SnPbGeSiO8 in Pmmm, no. 47 by GGA-PBEsol (remark: doubtful: the cell and its end members may not have kept one structure) -> mixing energy relative to Sn2GeSiO8 and Pb2GeSiO8 in the Pmmm structure -6.451 meV/atom